Simulation summary

| Formula | System | Functional | Remark | Ni-Si bond length (min) [angstrom] | Longest Ni–Si bond length [angstrom] | Surface–adsorbate Ni–I bond length [angstrom] |
|---|---|---|---|---|---|---|
| bare (010) surface of NiSi (space group Pnma, b < a and b < c) | surface Ni atom (bonded to 5 Si, and to I of the adsorbate; level with the adsorbate-free surface's top heavy atom) beside reacted SiH2I2 (split into SiH2 (on Ni and Si), I (on Ni) and I (on Si)), adsorbed at a surface density of 0.89 × 10¹⁴ per cm² | r²SCAN+rVV10 | the thin slab distorts; the surface is metastable, as it has a lower form; other products may be lower | 2.31 | 2.71 | 2.72 |